Simulation summary

r2SCAN+rVV10 gives a freestanding (001)-oriented HfO₂ thin film 2 cation layers thick, cut from the ferroelectric orthorhombic Pca2_1 phase (polar axis c, with 2 H2O taken up on each face per 26 Å² cell) (remark: not checked against measurements) an E_rel of the parent crystal (reference: bulk monoclinic P21/c) of 44.8 meV per cation.